TiSi2 [Fddd], I migration by the interstitial mechanism, at rest I takes a site of Si and pushes that atom out, with a the shortest axis and c the longest
functional: r2SCAN+rVV10 on rescaled r2SCAN geometries
remark: not checked against measurements; the small cell strains the interstitial, raising its energy; the small cell strains the saddle, raising its energy; one hop wasn't confirmed by a DFT saddle, so a barrier may be higher; by separate channels that join only at a higher energy
migration barrier for diffusion within the (010) plane (without zero-point energy): 3.02 eV
migration barrier for diffusion within the (010) plane (with zero-point energy from r2SCAN): 3.01 eV